compound; symmetry; case; theory; remark; result
Ir5Ni; Cmmm; +1% equibiaxial strain in (001); LDA; -; electronic DOS in a window of about ±0.2 eV centered on the Fermi energy 1.291 states/eV per atom
Pd8W; I4/mmm; in the WRu8 lattice; r²SCAN; -; "electronic DOS in a window of about ±0.2 eV centered on the Fermi energy 0.642 states/eV per atom; shear modulus (VRH average) 98.84 GPa; Young's modulus (Voigt–Reuss–Hill average) 267.3 GPa; elastic stiffness constant C11 454.1 GPa; elastic stiffness constant C12 181.7 GPa; elastic stiffness constant C13 265.1 GPa"
Pd2Fe5Cr; I4/mmm; -; r²SCAN; doubtful: the cells may be in different spin or electronic states, so their differences needn't come from the stated change; "electronic DOS in a window of about ±0.2 eV centered on the Fermi energy 0.469 states/eV per atom; degree of spin polarisation around EF 6.59 %; largest atomic spin magnetic moment 3.189 μB; orbital moment of the most magnetic element -0.026 μB"
Pd2TiZr; P4/mmm; (001) in-plane biaxial strain of -1.5%, no out-of-plane cell relaxation; HSE03; -; "electronic DOS in a window of about ±0.2 eV centered on the Fermi energy 0.649 states/eV per atom; mean Fermi speed 4.902 10⁵ m/s"
titanium diselenide (TiSe2); P42/mnm; -; GFN1-xTB (tight binding); doubtful: it relaxed to a cell whose proportions differ from the given one's by over 8%; electronic DOS in a window of about ±0.2 eV centered on the Fermi energy 1.525 states/eV per atom
Ti4Fe; I4/m; -; LAK; -; electronic DOS in a window of about ±0.2 eV centered on the Fermi energy 1.149 states/eV per atom
Ni4PdPtFe2; P4/mmm; -; PBEsol+SOC; -; "electronic DOS in a window of about ±0.2 eV centered on the Fermi energy 0.808 states/eV per atom; largest atomic spin magnetic moment 3.011 μB; maximum magnitude of the site-projected orbital moment 0.075 μB"
tungsten (W); P63/mmc; -; LDA; -; "electronic DOS in a window of about ±0.2 eV centered on the Fermi energy 1.002 states/eV per atom; mean Fermi speed 5.443 10⁵ m/s; energy relative to the Pm-3n phase 411.4 meV/atom"